Simulation summary

Within ωB97M-V/SMD//B3LYP-D4 with no outer waters, aqueous [Co(C7H4O3)(H2O)4] (octahedral, quartet, ligand bound by 1 carboxyl O and 1 phenolic O; ligand, in any protonation state: salicylate) is found to have a HOMO energy of -7.922 eV, a LUMO energy (may be a diffuse state) of 0.553 eV, a continuum solvation energy of -264.5 kJ/mol and a dipole moment of 21.23 D.
aqueous-phase [Cr(C₂H₈N₂)₂(H₂O)₂]3+ (octahedral, quartet, ligand bound by 4 amine N; ligand, in any protonation state: ethylenediamine) was studied in ωB97M-V/SMD//B3LYP-D4 with no outer waters, where its HOMO energy equals -11.343 eV, its LUMO energy (may be a diffuse state) equals 0.194 eV, its continuum solvation energy equals -1761.3 kJ/mol and its dipole moment (about the center of mass) equals 4.33 D.
the water-solvated [Ba(C₅H₇O₂)(OH)(H₂O)₇] complex (distorted bicapped square antiprismatic, singlet, ligand bound by 2 carbonyl O; ligand, in any protonation state: acetylacetonate) was studied in ωB97M-V/SMD//B3LYP-D4 with no outer waters, where its HOMO energy equals -8.502 eV, its LUMO energy (may be a diffuse state) equals 0.377 eV, its continuum solvation energy equals -136.4 kJ/mol and its dipole moment equals 11.11 D.
[La(C₂H₄NO₂)(OH)(H₂O)₇]+ in aqueous media (tricapped trigonal prismatic, singlet, ligand bound by 1 carboxyl O; ligand, in any protonation state: glycinate) was studied in ωB97M-V/SMD//B3LYP-D4 with no outer waters, where its HOMO energy equals -9.794 eV, its LUMO energy (may be a diffuse state) equals 0.402 eV, its continuum solvation energy equals -409.4 kJ/mol and its dipole moment (about the center of mass) equals 11.61 D.
Within ωB97M-V/SMD//B3LYP-D4 with no outer waters, the water-solvated [Ta(C₆H₁₀NO₄)(OH)₂(H₂O)] complex (distorted pentagonal bipyramidal, singlet, ligand bound by 2 alcohol O, 1 amine N and 1 carboxyl O; ligand, in any protonation state: bicinate) is found to have a HOMO energy of -10.057 eV, a LUMO energy (may be a diffuse state) of 0.761 eV, a continuum solvation energy of -125.3 kJ/mol and a dipole moment of 6.14 D.
Within ωB97M-V/SMD//B3LYP-D4 with no outer waters, [Sn(C₃H₄N₂)₂(H₂O)₃]²⁺ in aqueous solution (roughly square pyramidal, singlet, ligand bound by 2 ring N, protonated at ring N ×2; ligand, in any protonation state: pyrazole) is found to have a HOMO energy of -9.853 eV, a LUMO energy (may be a diffuse state) of 0.333 eV, a continuum solvation energy of -749.7 kJ/mol and a dipole moment (about the center of mass) of 8.41 D.
Within ωB97M-V/SMD//B3LYP-D4 with no outer waters, the water-solvated [ScF₂(OH)(H₂O)₃] complex (distorted octahedral, S = 0) is found to have a HOMO energy of -10.574 eV, a LUMO energy (may be a diffuse state) of 0.529 eV, a continuum solvation energy of -251.4 kJ/mol and a dipole moment of 18.69 D.
Within ωB97M-V/SMD//B3LYP-D4 with no outer waters, [Ir(C₂O₄)(H₂O)₄]+ in aqueous media (octahedral, singlet, ligand bound by 2 carboxyl O; ligand, in any protonation state: oxalate) is found to have a HOMO energy of -9.721 eV, a LUMO energy (may be a diffuse state) of 0.383 eV, a continuum solvation energy of -553.8 kJ/mol and a dipole moment (about the center of mass) of 26.53 D.